When an O atom (bonded to 2 Ga and 1 Zn; 3.33 Å from the defect) at an O vacancy holding one H (charge +1; as H on metal; the missing O was bonded to 1 In, 1 Ga and 1 Zn; nearest metals In at 2.1 Å, Zn at 2.4 Å, Ga at 3.3 Å, In at 3.5 Å and Zn at 3.7 Å) in low-density amorphous InGaZnO4 (5.24 g/cm³) is calculated with LAK on r2SCAN geometries (remark: such values missed their lab check; a learned potential made the glass; includes a lasting rearrangement of the glass), the ¹⁷O quadrupolar coupling constant C_Q is 4.77 MHz.

When Me-amd* + BH* formation from BHN(C(CH3)(NCH3))(CH3)* on a (111)-oriented Ir surface (Me-amd: N,N'-dimethylacetamidinate) is calculated with rev-vdW-DF2 (remark: not checked against measurements), the ΔE_rxn (species adsorbed separately) is 0.00 eV.

When MoH* → Mo* + H* on Si-terminated tetragonal MoSi2(112) is calculated with rev-vdW-DF2 (remark: this method puts whole depositions too far uphill), the ΔE_rxn (species adsorbed separately) is -0.10 eV.

When a free-standing Hf0.5Zr0.5O2 slab (parent phase: monoclinic P21/c, orientation: (011), cation layers: 8) (Hf and Zr in alternate planes, 2×1 cell, bare) is calculated with r2SCAN+rVV10 (remark: not checked against measurements), the in-plane surface stress τ in the direction of the 10.21 Å cell vector (positive in tension) is -1.53 N/m, the τ⊥ (surface stress normal to the 10.21 Å cell edge, tension positive) is 2.06 N/m and the absolute shear surface stress along the 10.21 Å lattice vector is 0.28 N/m.

We ran r2SCAN on an O atom (bonded to 2 In and 1 Ga; 3.21 Å from the defect) at an O vacancy (charge +2; the missing O was bonded to 1 In, 1 Ga and 1 Zn; nearest metals Zn at 2.0 Å, Ga at 2.5 Å, In at 2.5 Å, Zn at 3.2 Å and Ga at 3.6 Å) in a-In–Ga–Zn–O with cation ratio In:Ga:Zn = 4:2:3 (remark: such values missed their lab check; a learned potential made the glass) and found that its ¹⁷O quadrupolar coupling constant C_Q is 4.39 MHz and its asymmetry ηQ of the quadrupole coupling tensor is 0.28.

When one H2 molecule in SiOₓ glass (x = 1.5, simulated as Si44O66) (at one cell's lowest site, centred 2.98 Å from the nearest atom of the undisturbed glass, closest contact H to O 2.61 Å) is calculated with r2SCAN on r2SCAN+rVV10 geometries (remark: not checked against measurements; the glass is a bond-switching model), the energy of solution from the gas phase (negative if energetically favourable) is -0.05 eV.

When the reaction CH3O3S* → CH3O2S* + O* at a full inhibitor layer of methanesulfonic acid (bound by MeSO3H → CH3SO3* + ½ H2; 6.1 per nm²) on bare W(110) surface (1.48 nm² cell) is calculated with transition-state theory on r2SCAN+rVV10 (remark: this method missed its lab check on layers' densities and losses), the forward Arrhenius activation energy at 250 °C is 1.49 eV, the forward Arrhenius parameter lg(A/s⁻¹) at 250 °C is 13.6 and the log10 of the forward rate constant in s⁻¹ at 250 °C is -0.7.

We ran transition-state theory on r2SCAN+rVV10 on the reaction Mo(cht)(CO)3 → Mo(cht)(CO)3* (between the inhibitors; Mo(cht)(CO)3 = tricarbonyl(cycloheptatriene)molybdenum) at a full inhibitor layer of trimethoxy(propyl)silane (bound by Si(nPr)(OMe)3 → SiC5H13O2* + CH2O* + ½ H2; 2.0 per nm²) on bare Mo(110) surface (1.54 nm² cell, gas at 10 Pa) (remark: not checked against measurements; from a constrained structure, not a true saddle; the inhibitors move aside, over an unknown barrier; the top may be a constrained point on the way into the layer; with estimated vibrations) and found that its Arrhenius activation energy of the reaction from the adsorbed state at 250 °C is 0.70 eV, its log₁₀ of the Arrhenius prefactor for the surface reaction starting from the adsorbed state, in s⁻¹, at 250 °C is 9.7, its log10 k_fwd (k_fwd in s⁻¹, adsorbed reactant) at 250 °C is 3.0, its base-10 logarithm of the reverse rate coefficient in s⁻¹ at 250 °C is -13.8 and its log10 of the reaction probability per impingement at T = 250 °C is -8.6.